Calculated properties

1. zinc-blende SiGe (space group F-43m), Ag on Si's site, an ordered alloy, charge +1, spin 1, about Cs symmetry, nucleus: Ge with 3 Si at 2.38 to 2.39 Å and 1 Ag at 2.52 Å, with the most spin: DD-PBE0 on HSE06 geometries (remark: the isotropic part lacks core polarization) isotropic ⁷³Ge hyperfine coupling a -17.8 MHz, axial ⁷³Ge hyperfine coupling b (A∥ = a + 2b) -6.78 MHz
2. alpha-Ge, vacancy-carbon pair (VGe–CGe), at the measured lattice, charge -3, spin 1/2, about Cs symmetry, nucleus: Ge with 4 Ge at 2.45 to 2.46 Å, 5.8 Å from the atom with the most spin, mean of 2 alike: DD-PBE0 on HSE06 geometries (remark: the isotropic part lacks core polarization) isotropic ⁷³Ge hyperfine coupling a -1.75 MHz, axial ⁷³Ge hyperfine coupling b (A∥ = a + 2b) -0.96 MHz
3. α-quartz GeO₂, yttrium-silicon pair (YGe–SiGe), charge 0, spin 1/2, about C1 symmetry, nucleus: Ge with 4 O at 1.73 to 1.74 Å, 4.42 Å from the atom with the most spin: PBEsol on HSE06 geometries (remark: a lower, rearranged state exists; the isotropic part lacks core polarization) isotropic ⁷³Ge hyperfine coupling a 1.22 MHz, axial ⁷³Ge hyperfine coupling b (A∥ = a + 2b) -0.03 MHz